Q: What does HISS give for P on C's site with added H near the interface of SiO2 on the polar faces of 4H-SiC (3.8 Å into the 4H-SiC from interface 1, the Si face, (0001), of 4H-SiC against SiO2) (remark: one site in one model; shallow levels aren't counted; the passivant doesn't stay bonded at the defect)?
A: The thermodynamically stable charge state with E_F at the 4H-SiC valence band maximum is 2 e and the thermodynamically stable charge state with the Fermi level at the 4H-SiC CBM is 0.00 e.